Calculated properties

HSE06 on r2SCAN geometries gives an O atom (bonded to 1 In and 3 Zn; 3.63 Å from the defect) at interstitial H (charge +1; as a hydroxyl; nearest metals Ga at 2.4 Å, In at 2.5 Å, In at 2.7 Å, In at 2.9 Å and In at 3.0 Å) in amorphous InGaZnO4 (a-InGaZnO4) (remark: such values missed their lab check; a learned potential made the glass; the sign means little, as η is near 1) a ¹⁷O QCC (C_Q) of 2.49 MHz.
B2GP-PLYP-D3(BJ)//ωB97X-D3(BJ) predicts that gaseous VO(OMe)3 (name: trimethoxooxovanadium) (remark: not checked against measurements; spin-contaminated) has a vertical IP of 10.07 eV.
r2SCAN + T-matrix and Boltzmann transport predicts that H_i in ZB AsGa (1×10²⁰ cm⁻³ of defects in the +1 charge state, neglecting phonon-carrier scattering) (remark: this method missed its lab check on dopants that give free carriers; the defect's scattering is probably a little low; rough, as an atom is too loosely held to be harmonic) has a κph at 300 K for a 20 nm phonon-boundary scattering length of 6.02 W m-1 K-1, a κph at 300 K for a 100 nm phonon-boundary scattering length of 11.9 W m-1 K-1 and a κph at 300 K for a 1000 nm phonon-boundary scattering length of 19.8 W m-1 K-1.
transition-state theory on ωB97M-V//r2SCAN+rVV10 predicts that the reaction O-H* + Ru(tmm)(CO)3 → O-Ru(CO)3(tmm·H)* (Ru(tmm)(CO)3 = tricarbonyl(trimethylenemethane)ruthenium) at a full inhibitor layer of pyridine (bound by pyridine + H* → C5H6N*; 1.4 per nm²), less one molecule per cell, on a-TiO2 with an OH site density of 4.1 sites/nm² (1.46 nm² supercell, gas pressure 10 Pa) (remark: not checked against measurements; one patch of a glass that a learned potential made; with estimated vibrations) has an Arrhenius activation energy of the reaction from the adsorbed state at 250 °C of 1.10 eV, a log k (base 10, k in s⁻¹) for the surface reaction from the adsorbed state at 250 °C of 2.1, a common logarithm of the rate coefficient for the reverse process (per second) at 250 °C of -0.2 and a log10 of the one-way (forward) rate per site in s⁻¹ at 250 °C, with no reverse reaction of -5.7.
PBE0-D3(BJ)//ωB97X-D3(BJ) gives dissociative electron capture by gaseous ReO3Cl to give ReO3 + Cl⁻ (remark: not checked against measurements) a 0 K thermochemical limit for the reaction of 0.71 eV.
r2SCAN+rVV10 gives the reaction AsH3(g) → AsH2* + H* (dissociative adsorption) at the two atoms of one dimer (bare Ge and bare Ge) on bare Si(001)-2×1 surface (2.36 nm² supercell) an As-Ge bond length of the newly formed bond in the product of 2.44 Å and a H-Ge bond length of the newly formed bond in the product of 1.53 Å.
scalar-relativistic LDA gives an isolated pair of neutral Kr and Pt atoms (lowest electronic state found, relative to the separate atoms) (remark: not checked against measurements; lacks spin-orbit coupling, which matters here) a pair potential V(r) at r = 1.8 Å of 3.341 eV, a pair potential V(r) at r = 2 Å of 0.068 eV, a pair potential V(r) at r = 2.2 Å of -0.847 eV, a pair potential V(r) at r = 2.4 Å of -0.867 eV and a pair potential V(r) at r = 2.6 Å of -0.617 eV.
r2SCAN+rVV10 gives the reaction Si-CH3 + H2O → Si-OH + CH4 of one molecule with one Si-CH3 bond in non-crystalline SiCN hydrogenated to 39 at.% H (cell formula Si36N22C28H54) (avg. over 3 typical bond sites) (remark: this method missed its lab check on reaction energies; the glass is a bond-switching model) a reaction energy ΔE (from the isolated molecule and bare glass, byproduct released as gas, negative if favorable) of -1.22 eV.
r2SCAN-D4//ωB97X-D3(BJ) gives the gas-phase ion-pair formation e⁻ + InMe(NH3) → InMe⁻ + NH3⁺ + e⁻ (remark: not checked against measurements) a 0 K thermochemical limit for the reaction of 10.00 eV.
r2SCAN predicts that an O atom (bonded to 2 In and 2 Zn; 3.73 Å from the defect) at interstitial H (charge -1; as a hydroxyl; nearest metals In at 2.7 Å, In at 2.8 Å, In at 2.9 Å, Ga at 2.9 Å and Zn at 3.1 Å) in amorphous mixed oxide of indium, gallium and zinc in the atomic proportions 3:1:1 (remark: not checked against measurements; a learned potential made the glass; it may ionize in a larger cell; metals trap two of the electrons, and in HSE06 such forms are almost never as stable as charge +1; includes a lasting rearrangement of the glass; without the cell's charged background, about 0.2 eV higher per unit of positive charge; with the core hole its sign may differ) has a ΔEB(O 1s, initial state) with respect to the pristine-film O average of -0.38 eV and a change in the atom's initial-state O 1s binding energy on introducing the defect of 0.09 eV.
transition-state theory on optB88-vdW//r2SCAN+rVV10 predicts that MoCl5 adsorbed on a full inhibitor layer of aniline (bound by aniline + OH* → C6H6N* + H2O; 4.2 per nm²), less one molecule per cell, on Cu2O(100) with 5.6×10¹⁴ cm⁻² bridging OH (copper native oxide model) (1.43 nm² supercell, gas pressure 10 Pa) (remark: not checked against measurements; the adsorbed precursor is ionized, so this holds only at about one per cell; with estimated vibrations) has a log10 of the equilibrium site occupancy (fraction of sites) by the intact molecule at 400 °C, neglecting reactions of -0.3.
B2GP-PLYP-D3(BJ)//ωB97X-D3(BJ) gives the gas-phase dissociative ionization e⁻ + AlMe2 → AlMe⁺ + CH3 + 2 e⁻ (remark: not checked against measurements) a 0 K thermochemical limit for the reaction of 9.53 eV.
r2SCAN+rVV10 predicts that Rh_4 on clean AlN(10-10) (adsorbed without reacting with the surface) (remark: this method missed its lab check; a larger cell may hold a lower, longer shape) has an energy of the heaped or upright form less the flat-lying form of 0.11 eV.
PBE0-D3(BJ) on r2SCAN+rVV10 geometries gives the reaction Si-Si + HF → Si-F + H-Si of one molecule with one Si-Si bond in SiOₓ (amorphous, x = 1.5, cell formula Si44O66) (bond with min. ETS among those tested) (remark: barely checked against measurements; the glass is a bond-switching model; probably about 0.2 eV too low, to judge by coupled cluster on molecules) a ΔE‡ relative to the molecule's lowest minimum beside the bond of 1.18 eV.
transition-state theory on optB88-vdW//r2SCAN+rVV10 gives bis(ethylcyclopentadienyl)ruthenium adsorbed on a full inhibitor layer of acetylacetone (enol) (bound by Hacac + OH* → C5H7O2* + H2O; 3.1 per nm²), less one molecule per cell, on a-Ta2O5 with an OH site density of 4.7 sites/nm² (1.27 nm² supercell, gas pressure 10 Pa) (remark: not checked against measurements; one patch of a glass that a learned potential made; the slab has a lower form; with estimated vibrations) a log10 of the equilibrium site occupancy (fraction of sites) by the intact molecule at 250 °C, neglecting reactions of -2.0.
r2SCAN+rVV10 predicts that HfCp2Me2 adsorbed on bare Mo(110) (adsorbed as the whole molecule, 0.89 per square nanometre) (remark: this method missed its lab check; partly dissociated, with a bond stretched by over 18%; at best metastable, as a reacted form is lower in r2SCAN+rVV10) has an E_ads (negative for stable adsorption) of -2.78 eV.